At the LDA level, Nb₃S₅Se (space group P3m1, trigonal) (remark: doubtful: it includes the strain energy of another functional's geometry) shows a formation enthalpy of -1.26 eV atom⁻¹.
At the MACE-MPA-0 (machine-learned potential) level, MnAu2In (space group Pmmm) shows a formation enthalpy of -0.07 eV atom⁻¹.
At the evGW0@PBEsol level, the tin mercury sulfide SnHg₃S₄ (space group P4̄3m, cubic) shows a calculated E_g of 0.93 eV.
According to OFR2, intermetallic ScLiAlSn (space group Pmmm, orthorhombic) has an electronic DOS in a window of about ±0.2 eV centered on the Fermi energy of 0.286 states/eV per atom and an average Fermi velocity of 6.690 10⁵ m/s.
According to r2SCAN, NiMo7 (space group P4/mmm) (on the lattice of TiMo7) has a mean nearest-neighbour distance of 2.725 Å and a mean distance d_avg of the 8 nearest atoms from the Ni site of 2.740 Å.
According to PBEsol, the nickel zinc germanide Ni₆ZnGe (space group P6̄m2, hexagonal) has a net magnetization of 0.13 Bohr magnetons per atom.
At the rSCAN level, arsenic(III) fluoride (space group P6₃/mmc, hexagonal) shows an electron effective mass m* of 1.42 m_0.
At the PET-OMat-S (machine-learned potential) level, Sc2TeS (space group R3m) (+1% biaxial strain in the (10-10) plane) shows a strain energy of 2.252 meV atom⁻¹ and a mean in-plane stress (negative in compression) of 1.622 GPa.
At the r2SCAN level, intermetallic TaRu₄NiAl₂ (space group R3̄m, rhombohedral) shows a formation enthalpy of -0.53 eV atom⁻¹.
According to HSE06, RuZrN2 (space group C2/m) has a calculated E_g of 1.46 eV.
According to LDA, the tantalum niobium tungsten carbide Ta₃NbW₂C₃ (space group P3m1, trigonal) (P3m1 order with 25% unlike pairs) (remark: doubtful: it includes the strain energy of another functional's geometry) has a total energy with respect to the P3m1 configuration with 0% unlike-atom pairs of -16.23 meV atom⁻¹.
At the MACE-MPA-0 (machine-learned potential) level, Mo4CoPt2Ni (space group Amm2) shows an atomic volume of 14.2 Å^3/atom.
At the SCAN level, Rb₂SnH₅F (space group I4mm, tetragonal) shows a directional harmonic mean hole mass ⟨1/m_h*⟩⁻¹ of 1.145 m_0.
According to HSE06, Ga4N3P (space group R3m) has a calculated E_g of 0.00 eV.
According to PBEsol, NbTi2SiC4 (space group P3m1) has an electronic DOS in a window of about ±0.2 eV centered on the Fermi energy of 0.449 states/eV per atom.
According to PBEsol, intermetallic V₃Mo₂ (space group R3̄m, rhombohedral) (+1.5% uniaxial strain along [11-20]) has an electronic DOS in a window of about ±0.2 eV centered on the Fermi energy of 0.914 states/eV per atom, a strain energy of 1.601 meV atom⁻¹ and a uniaxial stress (+ tensile, − compressive) of 2.077 GPa.